Simulation summary

CoMo2Ni (space group Pmmm); LDA; D(E) averaged from about 0.2 eV below to about 0.2 eV above EF 0.847 states/eV per atom; average electron speed at the Fermi level 3.484 10⁵ m/s
As2In5P3 (space group R3m), biaxially strained by +2.4% in the (0001) plane; GFN1-xTB (tight binding); energy relative to the unstrained structure 9.845 meV/atom; average in-plane stress (tensile positive) 2.402 GPa
rutile NbO2 (space group P42/mnm); GGA-PBEsol; D(E) averaged from about 0.2 eV below to about 0.2 eV above EF 0.501 states/eV per atom
AlAs2Ga3Sb2 (space group Pmm2); r²SCAN; volume per atom 25.8 A^3/atom
LuO4P (space group I41/amd), in the LaPO4 lattice; r²SCAN (remark: without LO-TO splitting); ω_max(Γ) 940 cm⁻¹
Al3PAs2 (space group P3m1); PBE+D3(BJ); isotropic aggregate VS 3.585 km/s; Debye temperature ΘD from the average sound velocity 424.2 K
cubic CsF3Pb, at 2 GPa; PET-MAD-S 1.6+D3(BJ) (machine-learned potential); aggregate compressional wave velocity VP 3.605 km/s; isotropic aggregate VS 1.765 km/s; Debye temperature ΘD from the average sound velocity 212.6 K
CoLiO4Ta (space group P4322); r²SCAN; largest single-site spin moment (m_max) 2.650 μB
HgMg3S4 (space group P3m1); GGA-PBE; volume per atom 24.0 A^3/atom
C5Si4Sn (space group R3m), biaxially strained by +1% in the (10-10) plane; GFN1-xTB (tight binding); volume per atom 11.8 A^3/atom
Mg3O8Zn5 (space group Pm); GGA-PBE; hole effective mass (harmonic mean over directions) 0.831 m₀
Al2AsSb (space group R3m); RPBE; calculated minimum direct band gap 0.445 eV